Computed values

Within HSE06, the Hf_Ca defect in calcium copper oxide CaCuO₂ (space group P4/mmm, tetragonal) (1 in every 8 substituted) is found to have a D(E) averaged from about 0.4 eV below to about 0.4 eV above E_F of 0.130 states/eV per atom.

the lead tantalum oxide Pb₂Ta₁₅O₃₂ (space group R-3, rhombohedral) was studied in GGA-PBEsol, where its D(E) averaged from about 0.4 eV below to about 0.4 eV above E_F equals 0.176 states/eV per atom and its max. Γ phonon freq. (computed cell) equals 895.5 cm^-1.

Within HISS, the manganese iron boride MnFeB₈ (space group P2/m, monoclinic) is found to have a D(E) averaged from about 0.4 eV below to about 0.4 eV above E_F of 0.091 states/eV per atom, a DOS spin polarization near E_F of -34.91 %, a largest local spin magnetic moment μ_spin of 0.874 μB and a ΔE_mix vs. Pnnm MnB₄ and Pnnm FeB₄ of -5.632 meV/atom.

Within GGA-PBEsol, Zr5Ge3 (space group P63/mcm) is found to have a D(E) averaged from about 0.4 eV below to about 0.4 eV above E_F of 0.521 states/eV per atom.

Within r²SCAN, the As_Al defect in B2 CoAl (space group Pm-3m, cubic) (x_As = 6.25%) is found to have a D(E) averaged from about 0.4 eV below to about 0.4 eV above E_F of 0.396 states/eV per atom, a DOS spin polarization near E_F of 51.67 %, a net spin magnetisation per cell of 4.82 μB and a largest local spin magnetic moment μ_spin of 0.424 μB.

The Zn_Cu defect (7-fold site) in yttrium copper phosphide YCu₃P₂ (space group P-3m1, trigonal) (x_Zn = 3.7%) was studied in HSE06, where its D(E) averaged from about 0.4 eV below to about 0.4 eV above E_F equals 0.095 states/eV per atom.

The Al_Nb defect in CuAu-type NbIr (x_Al = 6.25%) was studied in r²SCAN, where its D(E) averaged from about 0.4 eV below to about 0.4 eV above E_F equals 0.760 states/eV per atom.

Within AM05, CsCl-type CoSi (space group Pm-3m, cubic) is found to have a D(E) averaged from about 0.4 eV below to about 0.4 eV above E_F of 0.773 states/eV per atom, a DOS spin polarization near E_F of -20.95 % and a largest local spin magnetic moment μ_spin of 0.342 μB.

Within GFN1-xTB (tight binding), the titanium oxide Ti₂O₃ (space group Immm, orthorhombic) is found to have a D(E) averaged from about 0.4 eV below to about 0.4 eV above E_F of 1.373 states/eV per atom.

Within r2SCAN-L, Ni5Cu7 (space group P3m1) is found to have a D(E) averaged from about 0.4 eV below to about 0.4 eV above E_F of 0.829 states/eV per atom, a DOS spin polarization near E_F of -43.79 % and a largest local spin magnetic moment μ_spin of 0.538 μB.

Within GGA-PBEsol, WMo3Ge5Si3 (space group P4mm) is found to have a D(E) averaged from about 0.4 eV below to about 0.4 eV above E_F of 0.208 states/eV per atom.

The Al_Ga defect in intermetallic Pt₄Zn₃Ga (space group C2/m, monoclinic) (1 in every 4 substituted) was studied in r²SCAN, where its D(E) averaged from about 0.4 eV below to about 0.4 eV above E_F equals 0.206 states/eV per atom.

The V_Ag[0] defect (next to 2 Ag, 9 Al and 1 Cu) in intermetallic Ag₂CuAl₄ (space group Imm2, orthorhombic) (periodic cell with 35 atoms) was studied in HSE06, where its D(E) averaged from about 0.4 eV below to about 0.4 eV above E_F equals 0.294 states/eV per atom.

ZrSnS₂Se₂ (space group C2/m, monoclinic) was studied in rVV10 (remark: doubtful: it relaxed to a cell whose proportions differ from the given one's by over 8%), where its D(E) averaged from about 0.4 eV below to about 0.4 eV above E_F equals 0.297 states/eV per atom.

Cd substituting for Zn (site 1 of 2) in CrZn6 (space group I4/mmm) (1 in 24) was studied in HSEsol, where its D(E) averaged from about 0.4 eV below to about 0.4 eV above E_F equals 0.273 states/eV per atom, its DOS spin polarization near E_F equals -1.96 %, its net spin magnetisation per cell equals 0.181 μB and its largest local spin magnetic moment μ_spin equals 3.401 μB.

Within r²SCAN, intermetallic Mg₉In₄ (space group I4/m, tetragonal) is found to have a D(E) averaged from about 0.4 eV below to about 0.4 eV above E_F of 0.355 states/eV per atom.

The Zn_Co defect in intermetallic Sc₂Co₃Pt (space group R-3m, rhombohedral) (x_Zn = 8.33%) was studied in HSE12s, where its D(E) averaged from about 0.4 eV below to about 0.4 eV above E_F equals 0.401 states/eV per atom, its DOS spin polarization near E_F equals -7.35 %, its net spin magnetisation per cell equals 16.15 μB and its largest local spin magnetic moment μ_spin equals 2.201 μB.

Within GGA-PBEsol, the V_La[0] defect (12-fold site) in lanthanum platinum germanide La₃Pt₄Ge₄ (space group Immm, orthorhombic) (periodic cell with 33 atoms) is found to have a D(E) averaged from about 0.4 eV below to about 0.4 eV above E_F of 0.685 states/eV per atom.

The Li_Cd defect in intermetallic Ca₅Cu₂Cd (space group Fmmm, orthorhombic) (1 in every 4 substituted) was studied in GGA-PBEsol, where its D(E) averaged from about 0.4 eV below to about 0.4 eV above E_F equals 0.717 states/eV per atom.

Within WC, Sn substituting for Mg in MgAu3Cu (space group C2/c) (1 in 6) is found to have a D(E) averaged from about 0.4 eV below to about 0.4 eV above E_F of 0.281 states/eV per atom.

The Sc_Ta defect (site 2 of 3) in zirconium tantalum carbide ZrTaC₂ (space group P3m1, trigonal) (1 in every 9 substituted) was studied in r²SCAN, where its D(E) averaged from about 0.4 eV below to about 0.4 eV above E_F equals 0.241 states/eV per atom.

Within HSE06, the V_Ta[0] defect in intermetallic TaWCr₄ (space group F-43m, cubic) (periodic cell with 24 atoms) is found to have a D(E) averaged from about 0.4 eV below to about 0.4 eV above E_F of 0.577 states/eV per atom.

Within HSE06, the V_Ni[0] defect (site 2 of 4) in intermetallic Ir₃Ni₇ (space group C2/m, monoclinic) (periodic cell with 30 atoms) is found to have a D(E) averaged from about 0.4 eV below to about 0.4 eV above E_F of 0.916 states/eV per atom.

Within GGA-PBEsol, the Ni_Zn defect in intermetallic Zn₂Al₇ (space group P-31m, trigonal) (1 in every 6 substituted) (remark: doubtful) is found to have a D(E) averaged from about 0.4 eV below to about 0.4 eV above E_F of 0.353 states/eV per atom.

The P_As defect (4-fold site) in calcium magnesium rhodium arsenide Ca₂MgRh₄As₃ (space group P-4m2, tetragonal) (1 in every 12 substituted) was studied in r²SCAN, where its D(E) averaged from about 0.4 eV below to about 0.4 eV above E_F equals 0.411 states/eV per atom.

Within GGA-PBEsol, Ga substituting for Si (site 2 of 3) in V3CoNi2Si3 (space group P3m1) (1 in 12) is found to have a D(E) averaged from about 0.4 eV below to about 0.4 eV above E_F of 0.792 states/eV per atom, a DOS spin polarization near E_F of -3.25 %, a net spin magnetisation per cell of 1.311 μB and a largest local spin magnetic moment μ_spin of 0.550 μB.

The In_Al defect (next to 6 Al, 3 Cu and 3 W) in intermetallic WMoCu₂Al₈ (space group P312, trigonal) (1 in every 24 substituted) was studied in HSEsol, where its D(E) averaged from about 0.4 eV below to about 0.4 eV above E_F equals 0.416 states/eV per atom.

Within GGA-PBEsol, the Ba_Sr defect in intermetallic SrMg₂Pd (space group Cmcm, orthorhombic) (1 in every 8 substituted) is found to have a D(E) averaged from about 0.4 eV below to about 0.4 eV above E_F of 0.551 states/eV per atom.

Within r²SCAN, Al₂PN (space group P4/mmm, tetragonal) is found to have a D(E) averaged from about 0.4 eV below to about 0.4 eV above E_F of 0.143 states/eV per atom and a ΔE_mix vs. Fm-3m AlN and Fm-3m AlP of 648.4 meV/atom.

Within HSE06, intermetallic RuCu₈ (space group I4/mmm, tetragonal) is found to have a D(E) averaged from about 0.4 eV below to about 0.4 eV above E_F of 0.435 states/eV per atom.

The Zr_Ta defect in D022 TaAl₃ (1 in every 9 substituted) was studied in rev-vdW-DF2, where its D(E) averaged from about 0.4 eV below to about 0.4 eV above E_F equals 0.204 states/eV per atom.

The Mg_Sc defect (12-fold site) in scandium palladium silicide Sc₅Pd₄Si₆ (space group C2/m, monoclinic) (1 in every 10 substituted) was studied in r2SCAN+D3(BJ), where its D(E) averaged from about 0.4 eV below to about 0.4 eV above E_F equals 0.321 states/eV per atom.